Formula, Space group, System, Theory, Nearest-neighbor Ca-P distance (charge state 0) [Å], "Ca displacement from the ideal lattice site, charge state 0 [Å]", Nearest-neighbor Ca-P distance (charge state -1) [Å], "Ca displacement from the ideal lattice site, charge state -1 [Å]"
Ga3AlP4, P-43m, "Ca on Ga's site, an ordered alloy", DD-RSH-CAM, 2.67, 0.34, 2.65, 0.04